Calculated properties

## dissociation of adsorbed Ti(CH3CH(CH3)O)4 into Ti(CH3CH(CH3)O)3* plus CH3CH(CH3)O* on C54-structured TiSi2(111), Si-terminated, preloaded with 7.7 Cl per square nanometre, lateral cell area: 1.82 nm²
rev-vdW-DF2 results
remark: this method missed its lab check on clean surfaces' barriers; the surface itself rearranges; an adsorbed state may be short-lived; the layer rearranges into a higher form than its reference, and a lower one may exist; may include a further rebuilding of the surface
activation barrier from the adsorbed reactant: 0.83 eV

## galena (PbS) (Fm-3m, No. 225), indium dopant on a lead site
hybrid DFT (HSE06) results
remark: a charge may not be stable; a further charge may be stable; this method missed its lab check
highest stable charge: 1 e
lowest stable charge: -1 e